r2SCAN+rVV10 gives CsInBiSb (Cmme) a mass per unit volume of 5.66 g/cm^3, an energy relative to the most stable decomposition products of 43 meV/atom and an atomisation energy per atom of 2.57 eV/atom.

DFT (r2SCAN) gives monoclinic CuFe<sub>3</sub>O<sub>6</sub> (P2<sub>1</sub>) a mass per unit volume of 5.50 g/cm^3, an energy relative to the most stable decomposition products of 49 meV/atom and an atomisation energy per atom of 4.87 eV/atom.